| Crystal | Case | Functional | Remark | Result |
|---|---|---|---|---|
| aqueous reaction with reactants NH3 and SiF2(OH)(OSiH3) and products SiF2(OH)(NH2) and SiH3(OH) | undissociated molecules at 1 mol/L in pure water, no explicit solvent | LC-ωPBE-D3(BJ)/SMD//B3LYP-D4 | checked against only a few measurements | Gibbs free energy of reaction at 25 °C 36.0 kJ/mol |
| the reaction AlH2I* → AlHI* + H* on Al-terminated Al3Ta(110) | - | harmonic transition-state theory on r2SCAN+rVV10//rev-vdW-DF2 | the same calculation in rev-vdW-DF2 missed its lab check on barriers | log10 k_fwd (s⁻¹) at 200 °C 5.6; log10 k_fwd (s⁻¹) at 300 °C 7.0; log10 k_fwd (s⁻¹) at 400 °C 8.1; log10 of the probability of reaction per surface impingement from the gas at 300 °C 0.0 |